Q: What does r²SCAN+rVV10 give for IrRhCoS<sub>4</sub> [Imma, No. 74]?
A: The mass density is 6.79 g/cm^3, the signed distance to the hull of all other phases (positive above) is 4 meV atom⁻¹ and the cohesive energy of the solid is 4.95 eV/atom.

Task: estimate the HSE06, on the structure from r²SCAN+U, of the electrons alone, at long wavelengths result for NbCrO<sub>4</sub> [P-42<sub>1</sub>m, No. 113].
Answer: n (HSE06) 2.317 and HSE06 birefringence 0.130

Task: estimate the DFT (r2SCAN) result for MnCrSe2 [C2/m].
Answer: G-modulus 31 GPa and elastic modulus 80 GPa

Task: estimate the r²SCAN+rVV10 result for Ti3Rh3Si2P [P-6].
Answer: ΔE<sub>f</sub> -1.09 eV/atom

Q: What does DFT (r2SCAN) give for Hf<sub>2</sub>ScN<sub>3</sub> [P6<sub>3</sub>/mmc, No. 194]?
A: The average volume per atom is 11.7 Å³/atom.

Task: estimate the DFT (r2SCAN) result for ThZrNi2InBi [Fdd2].
Answer: total magnetic moment per atom 0.00 μB per atom

Q: What does DFT (r2SCAN) give for WTaB<sub>2</sub> [Imma, No. 74]?
A: The mass density is 14.91 g/cm^3, the signed distance to the hull of all other phases (positive above) is 8 meV atom⁻¹, the cohesive energy of the solid is 7.71 eV/atom and the DOS at E<sub>F</sub> is 0.34 per eV per atom.

Task: estimate the r²SCANh result for cubic GeTe.
Answer: calculated minimum direct energy gap 0.40 eV, mass density 6.27 g/cm^3 and signed distance to the hull of all other phases (positive above) 81 meV atom⁻¹
In experiments on it, the density is 5.97 g/cm³ (NaCl type, solid at the melting point).

Task: estimate the r²SCAN+U result for Al<sub>2</sub>CoBO<sub>6</sub> [Pnma, No. 62].
Answer: G-modulus 126 GPa and elastic modulus 318 GPa

Task: estimate the DFT (r2SCAN) result for NiMn3N4 [I4/mmm].
Answer: total magnetic moment per atom 0.00 μB per atom

Q: What does DFT (r2SCAN) give for a (0001)-oriented 1T-ZrTe<sub>2</sub> surface [P-3m1, No. 164]?
A: The workfunction is 5.02 eV.

Task: estimate the Monte Carlo on r²SCAN's valleys result for AlBe<sub>2</sub>AgTe<sub>4</sub> [I-4, No. 82] (bands: r2scan, direction: fastest, kelvin: 300, field: 100, length: 50).
Answer: peak electron drift velocity 0.87 10⁷ cm/s, E-field to attain 90% of max. electron velocity 37 kV/cm, relative decrease in electron velocity between the peak-velocity field and twice that field 7 %, electron drift velocity under an applied field of 100 kV/cm 0.84 10⁷ cm/s, electron ⟨E⟩ at 100 kV/cm 0.145 eV and electron v<sub>avg</sub> from x = 0 to 50 nm under an applied field of 100 kV/cm 0.93 10⁷ cm/s